Simulation summary

We ran r2SCAN+rVV10 on polar o-HfO₂ with 3.12% of the cations replaced by Be and 1.56% of the O sites left vacant as compensation ((111) film at -2% biaxial strain, one quasi-random Hf31BeO63 cell, single domain, axis 1 the long one and 3 along the polarization as counted from fluorite) (remark: not checked against measurements) and found that its piezoelectric constant d33,f of a clamped film (along its normal) is -2.39 pm/V.

When Al,Mo-codoped polar orthorhombic HfO₂ (Pca2₁) with 12.5% Al and 6.25% Mo on the cation sites (stress-free, one quasi-random Hf26Al4Mo2O64 cell, single domain, axis 1 the long one and 3 along the polarization as counted from fluorite) is calculated with r2SCAN+rVV10 (remark: not checked against measurements), the piezoelectric constant d33,f of a clamped film (along c) is -5.36 pm/V.